Simulation summary

crystal, symmetry, functional, remark, result
GdScO3, "P63/mmc, No. 194", r2SCAN, -, "electrons per atom (filled shells, Gd 5d) 1.2; band centre from the valence band top (filled shells, Gd 5d) -2.47 eV; electrons per atom (filled shells, Gd 4f) 7.1; band centre from the valence band top (filled shells, Gd 4f) -2.05 eV; electrons per atom (filled shells, Sc 3d) 1.2; band centre from the valence band top (filled shells, Sc 3d) -2.65 eV"
(NH4)2PaF7, "P21/c, No. 14", r²SCAN+rVV10, -, bulk modulus 40 GPa
CuScTe2, "P-421m, No. 113", r²SCAN+rVV10 shifted to the HSE06 gap, -, refractive index at long wavelengths 3.54; electronic permittivity 12.6; refractive index at 589 nm 4.21; birefringence at long wavelengths 0.163; birefringence at 589 nm 0.332; onset of direct absorption at 1 per μm 1.41 eV
Si(CN2)2, Pn-3m, HSE06, -, calculated band gap 5.57 eV
CsTbHgSe3, "Cmcm, No. 63", r²SCAN+rVV10, 4f levels left out, energy above hull 0.0 meV/atom; density 6.53 g/cm³; formation energy with spin-orbit coupling -1.467 eV/atom
BaPdAg2In, "Imm2, No. 44", r2SCAN, -, interband ε2 (0.5 eV) 56; interband ε2 (0.75 eV) 47; interband ε2 (1 eV) 25; interband ε2 (1.25 eV) 25; interband ε2 (1.5 eV) 20; interband ε2 (2 eV) 11
Ca2Co3O8, "P-1, No. 2", HSE06, -, calculated least direct gap 2.74 eV
Ba6PtAs2, "C2/m, No. 12", r²SCAN+rVV10, -, mean Bader charge (Ba) 0.92 e; mean Bader charge (Pt) -1.78 e; mean Bader charge (As) -1.88 e
Ca3CuIn3Ge2, P-62m, r2SCAN, -, colour CIELAB (L*) 82; colour CIELAB (a*) -1; colour CIELAB (b*) 6; colour CIELAB (C*) 6
C13H14FNO2S2Si, P-1, r²SCAN+rVV10, -, mean Bader basin volume (F) 15.4 Å³
MnIr3Al4, "Pmmm, No. 47", r2SCAN, -, nearest neighbours (Ir–Al) 2.59 Å; nearest neighbours (Mn–Al) 2.59 Å
Cu3Ni4NbO12, "Im-3, No. 204", r²SCAN+U, -, magnetisation 0.38 T; spin polarisation at Fermi level 100 %